First-principles data

Ho2HgPb3 in Amm2 was studied in DFT-r2SCAN (remark: 4f moments left out), where its total magnetic moment per atom equals 0.00 μB/atom.
Within DFT-r2SCAN, the GdRu3B2(11-21) surface in #191 is found to have a surface energy per unit area of 2.21 J m-2.
Cu2HgSnSe2S2 in #5 was studied in DFT-r2SCAN, where its λ (r2SCAN, 0.05 holes/atom) equals 0.119, its logarithmic average phonon frequency ω_log at 0.05 holes per atom in r2SCAN equals 10.1 meV, its superconducting critical temperature T_c at a hole doping of 0.05 per atom (anisotropic theory, r2SCAN) equals 0.0 K and its SC transition temperature (r2SCAN, hole-doped, 0.05 h⁺/atom) equals 0.0 K.
AgMg2InSe4 in #121 was studied in r2SCAN+rVV10, where its crystallographic density D_x equals 4.55 g/cm³, its energy relative to competing phases equals 17 meV atom⁻¹ and its cohesive energy E_c equals 3.50 eV per atom.
Within DFT-r2SCAN, the (211) surface of Tm2MgGe2 in P4/mbm is found to have a surface energy per unit area of 1.31 J m-2.
Within DFT-r2SCAN, Y6VO12 in #148 is found to have a total magnetic moment per atom of 0.05 μB/atom.
Within HSEsol, TiO(SO4) (titanyl sulfate) in #62 is found to have a total magnetic moment per atom of 0.00 μB/atom.
Ge5Te6 in #148 was studied in DFT-HSE06, where its calculated E_gap equals 0.51 eV.
Zn3BeO4 in I-42m was studied in DFT-HSE06, where its total magnetic moment per atom equals 0.00 μB/atom.
AgMgGaSe3 in #8 was studied in AMSET (on HSE06's bands), where its electron mobility in the photodiode equals 341.4 cm²/(V s) and its μ_h (photodiode) equals 28.1 cm²/(V s).
Within DFT-r2SCAN, the Mo3Al4Si2(111) surface in #5 is found to have a surface energy per unit area of 2.04 J m-2.
Within optB86b-vdW, InSiS3 in #162 is found to have a total magnetic moment per atom of 0.00 μB/atom.